First-principles data

At the an optimally tuned hybrid with spin-orbit coupling level, Ge(OH)Cl (space group C2/m) shows a theoretical bandgap of 4.8 eV.
According to r2SCAN meta-GGA, ordered ScSe₀.₇₅S₀.₂₅ (space group Pm3̄m) has a formation energy of -1.9 eV/atom.